Compound  Space group  Theory  Result
Sr2P2Se6  P21/c, #14  r²SCAN+rVV10  calculated density 4.43 g/cm^3; energy relative to competing phases -154 meV/atom; cohesive energy 3.86 eV atom⁻¹
Si, doped with 10^19.7 cm⁻³ Ga and 10^19.3 cm⁻³ P, grown at 1200 °C  -  Ours   (r²SCAN)  base-10 logarithm of the hole concentration per cm³ 19.48; log₁₀ of the solubility C_sol in cm⁻³ 20.53; supersaturation in energy terms -0.253 eV